Calculated properties

Crystal, Case, Method, Remark, Result
amorphous indium gallium zinc oxide with an atomic ratio of In:Ga:Zn = 2:3:1, "Ga atom (bonded to 4 O; to 5 O without the defect; 2.45 Å from the defect) at an O vacancy holding one H (charge -1; as H on metal; the missing O was bonded to 2 In and 2 Ga; nearest metals Ga at 1.8 Å, In at 2.4 Å, Ga at 2.5 Å, In at 3.1 Å and In at 3.3 Å)", HSE06 on r2SCAN geometries, "such values missed their lab check; a learned potential made the glass; it may ionize in a larger cell; metals trap two of the electrons, and in HSE06 such forms are almost never as stable as charge +1", quadrupole interaction constant C_Q of the ⁷¹Ga nucleus -10.9 MHz
amorphous InGaZnO4 with a low mass density of 4.75 g cm⁻³, "Ga atom (bonded to 5 O; 3.46 Å from the defect) at an O vacancy (charge +2; the missing O was bonded to 1 In, 1 Ga and 2 Zn; nearest metals Zn at 1.9 Å, Ga at 2.2 Å, In at 2.6 Å, Zn at 2.7 Å and Zn at 3.0 Å)", HSE06 on r2SCAN geometries, such values missed their lab check; a learned potential made the glass; includes a lasting rearrangement of the glass, quadrupole interaction constant C_Q of the ⁷¹Ga nucleus -21.1 MHz
amorphous indium gallium zinc oxide with an atomic ratio of In:Ga:Zn = 2:1:3, "Ga atom (bonded to 4 O at 1.81 to 1.88 Å), melt-quench model no. 4, without defects", r2SCAN with semicore states, such values missed their lab check; a learned potential made the glass, quadrupole interaction constant C_Q of the ⁷¹Ga nucleus 18.2 MHz
amorphous In-Ga-O with In:Ga = 2:1, "Ga atom (neighbours O at 1.83, 1.83 and 1.84 Å; H at 1.57 Å; nearest metal In at 3.21 Å; 1.58 Å from the defect) at interstitial H (charge -1; as H on metal; nearest metals Ga at 1.6 Å, In at 2.1 Å, In at 2.6 Å, In at 3.2 Å and In at 3.5 Å)", r2SCAN, such values missed their lab check; a learned potential made the glass; usually not the lowest form at this charge, quadrupole interaction constant C_Q of the ⁷¹Ga nucleus 10.0 MHz; electric field gradient asymmetry parameter 0.30
amorphous Ga-Zn-O with Ga:Zn = 2:1, "Ga atom (bonded to 4 O; 2.58 Å from the defect) at interstitial H (charge +1; as a hydroxyl; nearest metals Zn at 2.4 Å, Ga at 2.4 Å, Ga at 2.6 Å, Zn at 2.6 Å and Ga at 2.8 Å)", HSE06 on r2SCAN geometries, such values missed their lab check; a learned potential made the glass; includes a lasting rearrangement of the glass, quadrupole interaction constant C_Q of the ⁷¹Ga nucleus 20.5 MHz
amorphous Ga-Zn-O with Ga:Zn = 5:1, "Ga atom (bonded to 4 O; 2.68 Å from the defect) at interstitial H (charge +1; as a hydroxyl; nearest metals Ga at 2.5 Å, Ga at 2.6 Å, Ga at 2.6 Å, Ga at 2.7 Å and Ga at 3.3 Å)", HSE06 on r2SCAN geometries, such values missed their lab check; a learned potential made the glass; includes a lasting rearrangement of the glass, quadrupole interaction constant C_Q of the ⁷¹Ga nucleus 20.1 MHz
amorphous Ga2O3, "Ga atom (bonded to 5 O; 4.00 Å from the defect) at interstitial H (charge +1; as a hydroxyl; nearest metals Ga at 2.4 Å, Ga at 2.5 Å, Ga at 2.7 Å, Ga at 3.0 Å and Ga at 3.5 Å)", HSE06 on r2SCAN geometries, such values missed their lab check; a learned potential made the glass; includes a lasting rearrangement of the glass, quadrupole interaction constant C_Q of the ⁷¹Ga nucleus -23.0 MHz
amorphous indium gallium zinc oxide with an atomic ratio of In:Ga:Zn = 3:2:1, "Ga atom (bonded to 5 O; 3.59 Å from the defect) at interstitial H (charge +1; as a hydroxyl; nearest metals Zn at 2.3 Å, In at 2.4 Å, In at 2.6 Å, In at 2.7 Å and In at 3.5 Å)", r2SCAN, "such values missed their lab check; a learned potential made the glass; the sign means little, as η is near 1", quadrupole interaction constant C_Q of the ⁷¹Ga nucleus 5.8 MHz; electric field gradient asymmetry parameter 0.99
amorphous Ga-Zn oxide (Ga:Zn = 1:1), "Ga atom (bonded to 5 O; 3.73 Å from the defect) at an O vacancy (charge 0; the missing O was bonded to 1 Ga and 2 Zn; nearest metals Ga at 1.5 Å, Zn at 1.6 Å, Zn at 1.7 Å, Zn at 3.5 Å and Zn at 3.6 Å)", r2SCAN, such values missed their lab check; a learned potential made the glass, quadrupole interaction constant C_Q of the ⁷¹Ga nucleus 22.9 MHz; electric field gradient asymmetry parameter 0.59
amorphous Ga-Zn oxide (Ga:Zn = 1:2), "Ga atom (bonded to 4 O; 3.38 Å from the defect) at an O vacancy holding two H (charge +2; as one H on metal and a hydroxyl; the missing O was bonded to 1 Ga and 3 Zn; nearest metals Zn at 1.7 Å, Zn at 2.0 Å, Zn at 2.9 Å, Ga at 3.0 Å and Zn at 3.1 Å)", LAK on r2SCAN geometries, such values missed their lab check; a learned potential made the glass; includes a lasting rearrangement of the glass, quadrupole interaction constant C_Q of the ⁷¹Ga nucleus 16.1 MHz
amorphous In-Ga-O with In:Ga = 1:2, "Ga atom (bonded to 4 O; 3.74 Å from the defect) at interstitial H (charge -1; as a hydroxyl; nearest metals Ga at 2.4 Å, In at 2.8 Å, Ga at 2.9 Å, Ga at 3.1 Å and Ga at 3.4 Å)", r2SCAN, "such values missed their lab check; a learned potential made the glass; metals trap two of the electrons, and in HSE06 such forms are almost never as stable as charge +1", quadrupole interaction constant C_Q of the ⁷¹Ga nucleus -11.3 MHz; electric field gradient asymmetry parameter 0.52
amorphous In-Ga oxide (In:Ga = 1:1), "Ga atom (bonded to 5 O; 3.99 Å from the defect) at an O vacancy (charge 0; the missing O was bonded to 3 In and 1 Ga; nearest metals In at 1.7 Å, In at 2.0 Å, In at 2.4 Å, Ga at 2.4 Å and Ga at 3.4 Å)", r2SCAN, such values missed their lab check; a learned potential made the glass, quadrupole interaction constant C_Q of the ⁷¹Ga nucleus -15.9 MHz; electric field gradient asymmetry parameter 0.43
amorphous indium gallium zinc oxide with an atomic ratio of In:Ga:Zn = 1:3:2, "Ga atom (bonded to 4 O; 3.67 Å from the defect) at an O vacancy holding one H (charge +1; as H on metal; the missing O was bonded to 1 Ga and 3 Zn; nearest metals Zn at 1.9 Å, Zn at 1.9 Å, Ga at 2.4 Å, Zn at 3.0 Å and Ga at 3.4 Å)", HSE06 on r2SCAN geometries, such values missed their lab check; a learned potential made the glass, quadrupole interaction constant C_Q of the ⁷¹Ga nucleus -21.4 MHz
amorphous indium gallium zinc oxide with an atomic ratio of In:Ga:Zn = 1:4:1, "Ga atom (with a share of the trapped electrons; neighbours O at 1.83, 1.88 and 1.94 Å; nearest metal Zn at 2.40 Å; 1.74 Å from the defect) at an O vacancy (charge 0; the missing O was bonded to 1 Ga and 2 Zn; nearest metals Zn at 1.5 Å, Ga at 1.7 Å, Zn at 1.9 Å, Ga at 3.2 Å and In at 3.6 Å)", r2SCAN, such values missed their lab check; a learned potential made the glass; includes a lasting rearrangement of the glass, quadrupole interaction constant C_Q of the ⁷¹Ga nucleus -19.8 MHz; electric field gradient asymmetry parameter 0.86
amorphous In-Ga oxide (In:Ga = 1:5), "Ga atom (bonded to 6 O; 3.67 Å from the defect) at an O vacancy holding one H (charge +1; as H on metal; the missing O was bonded to 1 In and 2 Ga; nearest metals Ga at 1.7 Å, Ga at 1.8 Å, In at 2.6 Å, Ga at 3.3 Å and In at 3.7 Å)", r2SCAN, such values missed their lab check; a learned potential made the glass, quadrupole interaction constant C_Q of the ⁷¹Ga nucleus -30.6 MHz; electric field gradient asymmetry parameter 0.26
amorphous indium gallium zinc oxide with an atomic ratio of In:Ga:Zn = 3:1:1, "Ga atom (bonded to 5 O; to 6 O without the defect; 2.26 Å from the defect) at an O vacancy (charge 0; the missing O was bonded to 1 In and 2 Ga; nearest metals In at 1.4 Å, Ga at 1.8 Å, Ga at 2.3 Å, In at 3.5 Å and In at 3.5 Å)", LAK on r2SCAN geometries, such values missed their lab check; a learned potential made the glass; it may ionize in a larger cell, quadrupole interaction constant C_Q of the ⁷¹Ga nucleus 19.2 MHz
amorphous indium gallium zinc oxide with an atomic ratio of In:Ga:Zn = 1:3:6, "Ga atom (bonded to 5 O; 3.18 Å from the defect) at interstitial H (charge -1; as a hydroxyl; nearest metals Zn at 2.6 Å, Zn at 2.6 Å, Zn at 2.6 Å, Ga at 2.6 Å and Zn at 2.8 Å)", r2SCAN, "such values missed their lab check; a learned potential made the glass; it may ionize in a larger cell; metals trap two of the electrons, and in HSE06 such forms are almost never as stable as charge +1; includes a lasting rearrangement of the glass", quadrupole interaction constant C_Q of the ⁷¹Ga nucleus -25.9 MHz; electric field gradient asymmetry parameter 0.40
amorphous indium gallium zinc oxide with an atomic ratio of In:Ga:Zn = 5:1:6, "Ga atom (bonded to 4 O; 3.06 Å from the defect) at interstitial H (charge +1; as a hydroxyl; nearest metals In at 2.6 Å, Zn at 2.7 Å, In at 2.8 Å, In at 2.8 Å and Ga at 2.9 Å)", LAK on r2SCAN geometries, such values missed their lab check; a learned potential made the glass, quadrupole interaction constant C_Q of the ⁷¹Ga nucleus -16.6 MHz
amorphous In-Ga-Zn oxide (In:Ga:Zn = 1:2:1), "Ga atom (bonded to 5 O; 3.14 Å from the defect) at interstitial H (charge -1; as H on metal; nearest metals Ga at 1.5 Å, Zn at 2.3 Å, Ga at 3.1 Å, Ga at 3.2 Å and Ga at 3.2 Å)", r2SCAN, such values missed their lab check; a learned potential made the glass; usually not the lowest form at this charge, quadrupole interaction constant C_Q of the ⁷¹Ga nucleus 11.1 MHz; electric field gradient asymmetry parameter 0.63
amorphous indium gallium zinc oxide with an atomic ratio of In:Ga:Zn = 1:1:2, "Ga atom (bonded to 4 O; 3.26 Å from the defect) at an O vacancy holding one H (charge -1; as H on metal; the missing O was bonded to 1 Ga and 2 Zn; nearest metals Zn at 1.6 Å, Ga at 1.7 Å, Zn at 2.1 Å, Zn at 3.2 Å and Ga at 3.3 Å)", r2SCAN, "such values missed their lab check; a learned potential made the glass; it may ionize in a larger cell; metals trap two of the electrons, and in HSE06 such forms are almost never as stable as charge +1; the sign means little, as η is near 1", quadrupole interaction constant C_Q of the ⁷¹Ga nucleus 7.8 MHz; electric field gradient asymmetry parameter 0.91
amorphous indium gallium zinc oxide with an atomic ratio of In:Ga:Zn = 2:1:2, "Ga atom (bonded to 4 O; 3.60 Å from the defect) at an O vacancy with one H 2.3 Å away (charge -1; as H on metal; the missing O was bonded to 2 In and 1 Zn; the metals nearest to the vacant site are In at 1.6 Å, In at 1.8 Å, Zn at 2.3 Å, Zn at 2.8 Å and Zn at 3.3 Å)", r2SCAN, "such values missed their lab check; a learned potential made the glass; metals trap two of the electrons, and in HSE06 such forms are almost never as stable as charge +1", quadrupole interaction constant C_Q of the ⁷¹Ga nucleus 30.1 MHz; electric field gradient asymmetry parameter 0.19